Computed values

diffusion of the pair of substitutional Cl and a vacancy on Al sites along the Σ3 (112)[1-10] symmetric tilt grain boundary in CsCl-type RhAl | r2SCAN meta-GGA (remark: not checked against measurements) | segregation energy referenced to the identical defect in bulk RhAl (negative values favor segregation): -1.28 eV